{"compound": "rocksalt MgS", "space_group": "Fm3̄m, No. 225", "system": "gap: G0W0, wavelength: 589, thickness: 500", "experimental value": "electronic permittivity = 5.1 (rock salt)", "method": "r2SCAN with independent particles and G0W0's gap", "difference in optical absorption threshold between polarizations [eV]": 0.00, "linear absorption coefficient at a wavelength of 589 nm [per μm]": 0.00, "theoretical maximum solar cell efficiency for a film 500 nm thick [%]": 0.0, "independent-particle electronic dielectric constant": 4.66, "constringence": 30.7}
{"compound": "AlN₃SiSr", "space_group": "Cc, No. 9", "experimental value": "AlN3SiSr (orthorhombic, Cmc21): density = 4.145 g/cm³ (calculated from X-ray cell)", "method": "r²SCAN", "density ρ [g/cm3]": 4.18, "decomposition energy ΔEd (compound minus competing phases) [meV atom⁻¹]": 5, "energy of cohesion [eV/atom]": 5.54}
{"compound": "Ag2MgGeO4", "space_group": "I-4", "method": "r2SCAN, of the electrons alone, at long wavelengths", "birefringence": 0.048, "refr. index": 2.032}
{"compound": "TaCoSi", "space_group": "Pnma", "method": "r2SCAN+rVV10", "bulk modulus K [GPa]": 258}
{"compound": "Sc3AlB4", "space_group": "Pmmm", "method": "r²SCAN", "average volume per atom [Å3/atom]": 12.2}
{"compound": "Ge₂LaO₇Sc", "space_group": "P2₁/c, No. 14", "method": "r²SCAN", "density ρ [g/cm3]": 4.87, "decomposition energy ΔEd (compound minus competing phases) [meV atom⁻¹]": 27, "energy of cohesion [eV/atom]": 6.00}
{"compound": "pyrochlore Ge₂O₇Y₂", "space_group": "Fd3̄m, No. 227", "method": "r²SCAN", "lattice thermal conductivity along the most conductive direction at room temperature (BTE, r2SCAN) [W/(m K)]": 7.61, "r2SCAN isotope effect P = (κ_pure − κ_nat)/κ_nat on the lattice thermal conductivity at room temperature [%]": 0.39}
{"compound": "CdMg₂Te₅Zn₂", "space_group": "I4̄m2, No. 119", "method": "MPB, on r2SCAN with the gap of HSE06", "minimum wavelength for anomalous GVD in a waveguide [nm]": 852}
{"compound": "IrK₄O₄", "space_group": "C2/m, No. 12", "method": "r²SCAN", "phonon MFP at 50% of cumulative κL at room temperature from the Boltzmann transport equation with r2SCAN [nm]": 9.0, "four-phonon contribution to the total scattering rate of heat-carrying phonons at room temperature (BTE, r2SCAN) [%]": 15.5}
{"compound": "O₆TaV₃", "space_group": "R3, No. 146", "method": "r2SCAN+U", "ΔHf [eV/atom]": -2.65}
{"compound": "BeS₅Zn₄", "space_group": "I4̄m2, No. 119", "method": "r²SCAN", "a-axis lattice thermal conductivity at room temperature (r2SCAN, phonon BTE) [W/(m K)]": 21.52, "component of the lattice thermal conductivity tensor along b at room temperature (DFT-r2SCAN, BTE) [W/(m K)]": 21.52, "lattice thermal conductivity κL in the c direction at room temperature from the phonon BTE with the r2SCAN functional [W/(m K)]": 15.91, "phonon MFP at 50% of cumulative κL at room temperature from the Boltzmann transport equation with r2SCAN [nm]": 233.3, "isotropic average of the lattice thermal conductivity tensor at room temperature without isotopic disorder (phonon Boltzmann equation, r2SCAN meta-GGA) [W/(m K)]": 20.79, "four-phonon contribution to the total scattering rate of heat-carrying phonons at room temperature (BTE, r2SCAN) [%]": 11.9}
{"compound": "MgN₂Zr", "space_group": "I4₁/amd, No. 141", "method": "HSE06", "computed minimum direct band gap [eV]": 1.61, "computed Eg^SOC [eV]": 1.58, "density ρ [g/cm3]": 5.26, "decomposition energy ΔEd (compound minus competing phases) [meV atom⁻¹]": -105}